DFT results

Calculations on Hf2Zr3S10 (C2/m) with PET-OMAD-S+D3(BJ) (machine-learned potential) yield a bulk modulus of 49 GPa.
With PBEsol, we obtain for TaNbAl6 (C2/m) a formation energy of -0.37 eV/atom.
Calculations on Cd4Hg2Se5S (P3m1, trigonal) with PET-OMat-S (machine-learned potential) yield a formation energy of -0.48 eV/atom.
With PBE, we obtain for Sn3S5Se (R3, rhombohedral) a mean electron effective mass of 0.37 m_e.
Calculations on the (11-20) face of Hf2N2S (P63/mmc, hexagonal) (t_film = 3.6 Å) with revPBE yield an electron affinity of 4.01 eV.
With PBEsol, we obtain for sulfur replacing nitrogen in ferroelectric sodium nitrite (1 out of 8) a lattice constant a of 3.511 Å, a lattice constant b of 5.460 Å, a lattice constant c of 5.619 Å, a mean distance from the doped site to its 2 nearest neighbours of 1.519 Å and a change in volume per atom of 1.557 %.
Calculations on rock-salt InN (Fm-3m) with PBE (remark: doubtful: so small a gap may close between the k-points) yield a calculated band gap of 0.04 eV. When InN (phase not stated) is measured, the band gap is 0.7 eV (approximate, revised value).
Calculations on a two-dimensional crystal of Hf4TiSe10 (C2/m, monoclinic) (1-layer slab) with LDA yield an ionization energy of 5.69 eV.
With WC, we obtain for the (0 0 1) face of rutile manganese(II) fluoride (t_film = 9.9 Å) (remark: not the ground state; doubtful: it includes the strain energy of another functional's geometry) a surface energy of 0.52 J/m2.
With WC, we obtain for tin replacing indium (4-fold site) in InAlO3 (Cm, monoclinic) (dopant: Sn, 25%) (remark: doubtful) a net spin moment of the cell of 0.344 μB and a largest spin moment on one atom of 0.101 μB.
With PET-OMat-S (machine-learned potential), we obtain for the (11-20) surface of Cr2SbTe (P-6m2) (6.0 Å film) a surface energy of 0.71 J/m2.
Calculations on Ga substituting for Si (site 1 of 2) in α-Si3N4 (P31c) (1 in 12) with PBE (remark: doubtful) yield a net spin moment of the cell of 0.500 μB and a largest spin moment on one atom of 0.102 μB.
With PBE0@PBE, we obtain for a two-dimensional crystal of In3AlGa2S3Se3 (Cm, monoclinic) (3 monolayers) (remark: doubtful: differences from other cells or methods may come from unequal k-meshes, smearings or other settings) an electron affinity of 3.74 eV.
With r²SCAN+rVV10, we obtain for oxygen replacing fluorine in rutile nickel fluoride ((001)-oriented, in-plane biaxial strain of -0.8%, 1 of 16 sites doped) (remark: doubtful: it includes the strain energy of another functional's geometry) a substitution energy of 2.45 eV.
With SCAN, we obtain for GaAl3Sb2As2 (Pm) (remark: doubtful: it includes the strain energy of another functional's geometry) an energy of mixing from GaAl3Sb4 and GaAl3As4 in the Pm structure of 24.79 meV/atom.
With SevenNet-0+D3(BJ) (machine-learned potential), we obtain for Nb2Co2SnPb (P-4m2, tetragonal) a volume of 17.5 Å³/atom.
With PBE, we obtain for CsLaSi4 (C2221, orthorhombic) a density of states within about 0.4 eV of the Fermi level of 0.312 states/eV per atom.
With PBEsol, we obtain for Ga2AlP3 (I-4m2, tetragonal) a lattice constant a of 3.855 Å and a lattice constant c of 16.33 Å.
Calculations on a neutral phosphorus-site vacancy (next to 3 Al and 1 In) in In2AlP3 (P3m1, trigonal) (24-atom supercell, referenced to the pure elements) with PBE yield a formation energy of 3.37 eV.
Calculations on the (0 0 1) face of baddeleyite-type NbNO (t_film = 10.3 Å) with PBE yield a mean distance to the nearest neighbour of 1.939 Å, a distance between the film's outermost nuclei of 9.894 Å and a shortest distance between two atoms of 1.855 Å.
Calculations on the (010) surface of TiMo (Cmmm) (4.7 Å film) with PBEsol yield a calculated band gap of 0.00 eV.
With PBE+D3(BJ), we obtain for a two-dimensional crystal of Hf3ZrS4Se4 (Pm, monoclinic) (2 monolayers) a mean electron effective mass of 0.36 m_e.
With PBEsol, we obtain for the (11-20) surface of NaSbSeTe (R3m) (6.3 Å film) a mean distance to the nearest neighbour of 2.765 Å, a distance between the film's outermost nuclei of 4.419 Å and a shortest distance between two atoms of 2.499 Å.
Calculations on orthorhombic lanthanum tantalate with vdW-DF-C09 (remark: doubtful: it includes the strain energy of another functional's geometry) yield a formation energy of -3.51 eV/atom.
Calculations on Zn5S4Te (I-4m2) with PET-OMat-S+D3(BJ) (machine-learned potential) yield a volume of 21.1 Å³/atom.
With PBE+D3(BJ), we obtain for In4Al3GaS2Se6 (P3m1, trigonal) (remark: doubtful) a mean electron effective mass of 0.15 m_e.
Calculations on awaruite (Ni3Fe) with PBEsol yield a net magnetic moment of 1.19 μB/atom. Measurements on Ni3Fe (Pm-3m) find a saturation moment per atom of 1.2 μB (Cu3Au type, 0 K, ordered state).
With PBEsol, we obtain for the (1 0 0) face of NbMo2 (Fmmm, orthorhombic) (t_film = 7.9 Å) a calculated band gap of 0.00 eV.
With revPBE, we obtain for tin replacing gallium in Sc2GaAlO6 (R3, rhombohedral) (1 out of 4) (remark: doubtful: it includes the strain energy of another functional's geometry) a substitution energy of 2.58 eV.
With PBE+D3(BJ), we obtain for 1T-platinum diselenide a density of states within about 0.2 eV of the Fermi level of 0.252 states/eV per atom and a mean Fermi velocity of 4.654 10⁵ m/s.
With optB88-vdW, we obtain for TiMo3C2N2 (P-3m1, trigonal) a density of states within about 0.4 eV of the Fermi level of 0.375 states/eV per atom.
With PBEsol, we obtain for a neutral Co-on-Ir antisite in IrCoNiSi6 (Imm2) (36-atom cell) a density of states within about 0.4 eV of the Fermi level of 0.259 states/eV per atom.